Calculated properties

crystal & space group & system & functional & remark & result \\
\hline
ordered Bi2Te1.5S1.5 & R3m & magnesium at the bismuth position (MgBi) & the study of a defect in HSE06 (with r²SCAN+rVV10's lattice and size correction) & - & defect's donor level by HSE06, below the conduction-band bottom 0.68 eV; defect's acceptor level by HSE06, above the valence-band top 0.07 eV; defect's deepest level by HSE06, from the nearer band edge 0.07 eV \\
YSb3Se6 & P21/m & interstitial sulfur atom (S(i)) & the study of a defect in HSE06 (with r²SCAN+rVV10's lattice and size correction) & - & defect's donor level by HSE06, below the conduction-band bottom 0.88 eV; defect's acceptor level by HSE06, above the valence-band top 0.43 eV; defect's deepest level by HSE06, from the nearer band edge 0.43 eV \\
calcium magnesium oxide Ca3MgO4 & Cmmm & iridium at the magnesium position (IrMg) & the study of a defect in HSE06 (with r²SCAN's lattice and size correction) & - & defect's donor level by HSE06, below the conduction-band bottom 2.15 eV; defect's acceptor level by HSE06, above the valence-band top 4.19 eV; defect's deepest level by HSE06, from the nearer band edge 2.15 eV \\
ordered Cd0.2Zn0.8Te0.8Se0.2 & Imm2 & antimony at the zinc position (SbZn) & the study of a defect in HSE06 (with r²SCAN+rVV10's lattice and size correction) & - & defect's donor level by HSE06, below the conduction-band bottom 0.67 eV; defect's acceptor level by HSE06, above the valence-band top 1.68 eV; defect's deepest level by HSE06, from the nearer band edge 0.67 eV \\
rhenium telluride ReTe2 & P-1 & molybdenum at the tellurium position (MoTe) & the study of a defect in HSE06 (with r²SCAN+rVV10's lattice and size correction) & - & defect's donor level by HSE06, below the conduction-band bottom 0.75 eV; defect's acceptor level by HSE06, above the valence-band top 0.65 eV; defect's deepest level by HSE06, from the nearer band edge 0.21 eV \\
Tm2TiO5 & Pnma & interstitial Zr & the study of a defect in HSE06 (with r²SCAN's lattice and size correction) & 4f levels left out & defect's donor level by HSE06, below the conduction-band bottom 0.77 eV; defect's deepest level by HSE06, from the nearer band edge 1.96 eV \\
Cd2OS & I-42d & cadmium vacancy (VCd) & the study of a defect in HSE06 (with r²SCAN's lattice and size correction) & - & defect's donor level by HSE06, below the conduction-band bottom 0.16 eV \\
TiO2-II & Pbcn & titanium interstitial (Ti(i)) & the study of a defect in HSE06 (with r²SCAN's lattice and size correction) & - & defect's donor level by HSE06, below the conduction-band bottom 0.04 eV; defect's deepest level by HSE06, from the nearer band edge 1.03 eV \\
Ga27As26N & P1 & germanium at the gallium position (GeGa) & a hydrogen-like model (on r²SCAN's band mass) & a hydrogen-like estimate & defect's donor level by HSE06, below the conduction-band bottom 0.01 eV; defect's deepest level by HSE06, from the nearer band edge 0.01 eV \\
tin oxide Sn2O3 & R-3 & nitrogen at the tin position (NSn) & the study of a defect in HSE06 (with r²SCAN+rVV10's lattice and size correction) & - & defect's donor level by HSE06, below the conduction-band bottom 2.92 eV \\
bismuth scandium sulfide Bi3ScS6 & R-3 & manganese at the bismuth position (MnBi) & the study of a defect in HSE06 (with r²SCAN+rVV10's lattice and size correction) & - & defect's donor level by HSE06, below the conduction-band bottom 1.74 eV; defect's acceptor level by HSE06, above the valence-band top 0.65 eV; defect's deepest level by HSE06, from the nearer band edge 0.65 eV \\
Bi2O6S & C2/c & interstitial iron atom (Fe(i)) & the study of a defect in HSE06 (with r²SCAN's lattice and size correction) & - & defect's donor level by HSE06, below the conduction-band bottom 1.12 eV; defect's acceptor level by HSE06, above the valence-band top 3.42 eV; defect's deepest level by HSE06, from the nearer band edge 1.12 eV \\
lutetium bismuth oxide LuBiO4 & P2/c & arsenic at the bismuth position (AsBi) & the study of a defect in HSE06 (on r²SCAN's structures) & - & defect's donor level by HSE06, below the conduction-band bottom 0.95 eV; defect's deepest level by HSE06, from the nearer band edge 0.95 eV \\
C2N2 & Pbca & S on N's site & the study of a defect in HSE06 (with r²SCAN+rVV10's lattice and size correction) & - & defect's donor level by HSE06, below the conduction-band bottom 3.06 eV; defect's acceptor level by HSE06, above the valence-band top 5.74 eV; defect's deepest level by HSE06, from the nearer band edge 3.02 eV \\
yttrium scandium nitride YSc5N6 & C2/m & titanium at the scandium position (TiSc) & a hydrogen-like model (on r²SCAN's band mass) & a hydrogen-like estimate & defect's donor level by HSE06, below the conduction-band bottom 0.00 eV; defect's deepest level by HSE06, from the nearer band edge 0.00 eV \\
ordered CdSn0.5Si0.5P2 & I-4 & phosphorus antisite on the tin site (PSn) & the study of a defect in HSE06 (with r²SCAN's lattice and size correction) & - & defect's donor level by HSE06, below the conduction-band bottom 0.31 eV; defect's acceptor level by HSE06, above the valence-band top 1.73 eV; defect's deepest level by HSE06, from the nearer band edge 0.31 eV \\
Ga5Lu3O12 garnet & - & titanium at the gallium position (TiGa) & the study of a defect in HSE06 (with r²SCAN's lattice and size correction) & - & defect's donor level by HSE06, below the conduction-band bottom 1.28 eV; defect's deepest level by HSE06, from the nearer band edge 1.28 eV \\
Sr2OCl2 & Ibam & zirconium at the strontium position (ZrSr) & the study of a defect in HSE06 (with r²SCAN+rVV10's lattice and size correction) & - & defect's donor level by HSE06, below the conduction-band bottom 0.70 eV; defect's deepest level by HSE06, from the nearer band edge 1.51 eV \\
O1-NiO2 & - & copper at the nickel position (CuNi) & the study of a defect in HSE06 (with r²SCAN+rVV10's lattice and size correction) & - & defect's donor level by HSE06, below the conduction-band bottom 2.28 eV; defect's acceptor level by HSE06, above the valence-band top 1.07 eV; defect's deepest level by HSE06, from the nearer band edge 1.07 eV \\
aluminum tungsten oxide Al2WO6 & P-31m & technetium at the aluminum position (TcAl) & the study of a defect in HSE06 (with r²SCAN's lattice and size correction) & - & defect's donor level by HSE06, below the conduction-band bottom 0.71 eV; defect's acceptor level by HSE06, above the valence-band top 3.35 eV; defect's deepest level by HSE06, from the nearer band edge 1.21 eV \\
Zr7O11N2 & P1 & Mo on Zr's site & the study of a defect in HSE06 (with r²SCAN's lattice and size correction) & - & defect's donor level by HSE06, below the conduction-band bottom 1.58 eV; defect's acceptor level by HSE06, above the valence-band top 2.99 eV; defect's deepest level by HSE06, from the nearer band edge 1.88 eV \\
HgCdTeS & R3m & Sb on Cd's site & a hydrogen-like model (on r²SCAN+rVV10's band mass) & a hydrogen-like estimate & defect's donor level by HSE06, below the conduction-band bottom 0.01 eV; defect's deepest level by HSE06, from the nearer band edge 0.01 eV \\
zircon-type VLaO4 & - & ruthenium at the vanadium position (Ru(V)) & the study of a defect in HSE06 (in r²SCAN's lattice) & - & defect's donor level by HSE06, below the conduction-band bottom 2.04 eV; defect's acceptor level by HSE06, above the valence-band top 3.56 eV; defect's deepest level by HSE06, from the nearer band edge 2.04 eV \\
2H-MoS2 & - & interstitial mercury atom (Hg(i)) & the study of a defect in HSE06 (with r²SCAN+rVV10's lattice and size correction) & - & defect's donor level by HSE06, below the conduction-band bottom 0.79 eV; defect's deepest level by HSE06, from the nearer band edge 0.66 eV \\
CaGa2O4 & Pna21 & Bi on Ca's site & a hydrogen-like model (on r²SCAN's band mass) & a hydrogen-like estimate & defect's donor level by HSE06, below the conduction-band bottom 0.04 eV \\
ordered CdTe0.875Se0.125 & F-43m & indium at the cadmium position (InCd) & a hydrogen-like model (on r²SCAN+rVV10's band mass) & a hydrogen-like estimate & defect's donor level by HSE06, below the conduction-band bottom 0.01 eV; defect's deepest level by HSE06, from the nearer band edge 0.01 eV \\
BiSb7Te12 & C2/m & antimony interstitial (Sb(i)) & a hydrogen-like model (on r²SCAN+rVV10's band mass) & a hydrogen-like estimate & defect's donor level by HSE06, below the conduction-band bottom 0.00 eV \\
α-MoO3 & - & interstitial sodium atom (Na(i)) & the study of a defect in HSE06 (with r²SCAN+rVV10's lattice and size correction) & - & defect's donor level by HSE06, below the conduction-band bottom 0.32 eV; defect's deepest level by HSE06, from the nearer band edge 0.32 eV \\
Bi2Ge3O9 & P63/m & arsenic at the germanium position (AsGe) & the study of a defect in HSE06 (with r²SCAN's lattice and size correction) & - & defect's donor level by HSE06, below the conduction-band bottom 1.92 eV; defect's acceptor level by HSE06, above the valence-band top 2.71 eV; defect's deepest level by HSE06, from the nearer band edge 1.92 eV \\
ZnCd2Te2Se & Cmc21 & fluorine at the selenium position (FSe) & the study of a defect in HSE06 (with r²SCAN's lattice and size correction) & - & defect's donor level by HSE06, below the conduction-band bottom 0.17 eV; defect's acceptor level by HSE06, above the valence-band top 1.53 eV; defect's deepest level by HSE06, from the nearer band edge 0.17 eV \\
monoclinic ZrO2 & P21/c & bismuth at the zirconium position (BiZr) & the study of a defect in HSE06 (with r²SCAN's lattice and size correction) & - & defect's donor level by HSE06, below the conduction-band bottom 3.36 eV; defect's acceptor level by HSE06, above the valence-band top 1.90 eV; defect's deepest level by HSE06, from the nearer band edge 1.90 eV \\
vysotskite (PdS) & P42/m & interstitial gold atom (Au(i)) & a hydrogen-like model (on r²SCAN's band mass) & a hydrogen-like estimate & defect's donor level by HSE06, below the conduction-band bottom 0.02 eV \\